DFT results

Formula, Symmetry, Case, Theory, Remark, Bulk resistivity at room temperature [uOhm cm]
YTiAl4, F-43m, on the lattice of YScAl4, r²SCAN, -, 21.4
WMoGeSi3, "Cm, no. 8", -, r²SCAN, -, 14.4
1T-SiTe2, "P-3m1, no. 164", -, r²SCAN, -, 102.0
VWMoSi6, Fmm2, -, PBEsol, -, 20.4
ScPdIn2, P4/mmm, -, r²SCAN, -, 24.2
Ru2Cu, "I4/mmm, no. 139", -, PBEsol, -, 6.8
Ta4Nb2C3, "P3m1, no. 156", -, PBEsol, -, 19.0
ZrVW4, "F-43m, no. 216", on the lattice of ZrNbW4, PBEsol, -, 23.2
Hf4NiSi, "I422, no. 97", -, r²SCAN, -, 104.6
Mg6SiAl, "P4/mmm, no. 123", -, PBEsol, -, 9.0
Nb4AuC2S, "P-6m2, no. 187", -, PBEsol, -, 37.2
Mg2Zn3Al, "R-3m, no. 166", -, r²SCAN, -, 10.8
L12 TiIr3, "Pm-3m, no. 221", -, PBEsol, -, 11.5
Y4PdZn2Al, R-3m, -, PBEsol, -, 45.2
LaScZn2, Fm-3m, -, r²SCAN, doubtful, 113.7
ScAlSi, "I41md, no. 109", -, PBEsol, doubtful, 38.6
TiVGe2Si2, "F222, no. 22", on the lattice of TiNbGe2Si2, PBEsol, -, 21.4
TaMoC2, P-6, on the lattice of TaNbC2, r²SCAN, -, 105.3
W2PtAg, "Amm2, no. 38", -, PBEsol, -, 72.0
ZrTaAlC, P-6m2, -, PBEsol, -, 34.8
AgLaRu2Ge2, "P4mm, no. 99", -, r²SCAN, doubtful, 66.8
Ca2Rh3Co2B4, "Fmmm, no. 69", -, r²SCAN, -, 35.0
Cu6SnGe, P-6m2, -, PBEsol, -, 8.1
TiW2Pt, "Ama2, no. 40", -, r²SCAN, doubtful, 140.8